DFT results

r²SCAN+rVV10 run on Ra2P2S6 (P21/c, no. 14) finished: conduction-band effective mass = 1.00 m_0
r²SCAN+rVV10 shifted to the HSE06 gap run on RaLaCuS3 (Cmcm, no. 63) finished: RI at 589 nm (along a) = 2.55, index of refraction for b-polarized light (589 nm) = 2.44, refractive index at 589 nm for light polarized along c = 2.55
DFT (r2SCAN) run on CaTiSb (P4/nmm, no. 129) finished: NN Ti–Sb separation = 2.91 Å, NN Ca–Sb separation = 3.14 Å
DFT (r2SCAN) run on Mg3Cu8Ge (R3m, no. 160) finished: formation energy = -0.07 eV per atom
DFT (r2SCAN) run on La2YMg3Ir2Pt (Amm2, no. 38) finished: per-atom electron population of the occupied La(5d) states = 2.4, EF-referenced center of mass of the occupied La 5d partial DOS = -2.52 eV, per-atom electron population of the occupied La(4f) states = 0.2, EF-referenced center of mass of the occupied La 4f partial DOS = -1.91 eV, per-atom electron population of the occupied Y(4d) states = 2.1, EF-referenced center of mass of the occupied Y 4d partial DOS = -2.47 eV
DFT (r2SCAN) run on La2Ru3Ge (R-3m, no. 166) finished: 400–700 nm absorption cross section per volume of a sphere in water in the small-particle limit = 13 μm²/μm³, 700–1350 nm absorption cross section per volume of a sphere in water in the small-particle limit = 3.6 μm²/μm³
DFT (r2SCAN) run on HfSb (P213) finished: free-carrier plasma energy without interband screening = 4.10 eV, lowest plasmon energy = 18.01 eV, opaque-surface solar absorptance α_sol = 50 %, visible transmittance T_vis at a film thickness of 10 nm = 25 %, average interband dielectric loss factor ε″ over the 800–2500 nm band = 17
DFT (r2SCAN) run on CaPdIn6 (P4/mmm, no. 123) finished: plasma energy = 5.33 eV, root-mean-square Fermi velocity = 9.46 ×10⁵ m/s, bulk resistivity × electron mean free path = 17.5 ×10⁻¹⁶ Ω m², ωp,min = 4.96 eV, largest principal plasma frequency = 5.50 eV, ρλ product along the best axis = 16.4 ×10⁻¹⁶ Ω m²
DFT (r2SCAN) run on TaV5Pt2 (P-4m2) finished: shortest V–V distance = 2.42 Å, NN Ta–V separation = 2.46 Å, NN V–Pt separation = 2.70 Å
DFT (r2SCAN) run on Mg2InGa (Fm-3m) finished: reflectivity (450 nm) = 81 %, reflectivity (550 nm) = 50 %, reflectivity (633 nm) = 94 %, reflectivity (650 nm) = 95 %
hybrid DFT (HSE06) run on Sr2CuO2Br2 (I4/mmm, no. 139) finished: size of the largest magnetic moment inside any copper atomic sphere = 0.67 μB
DFT (r2SCAN) run on Dy3Ni6Si2 (Im-3m, no. 229) finished: imaginary part of the interband dielectric function at 0.5 eV = 86, imaginary part of the interband dielectric function at 0.75 eV = 60, imaginary part of the interband dielectric function at 1 eV = 28, imaginary part of the interband dielectric function at 1.25 eV = 23, imaginary part of the interband dielectric function at 1.5 eV = 36, imaginary part of the interband dielectric function at 2 eV = 27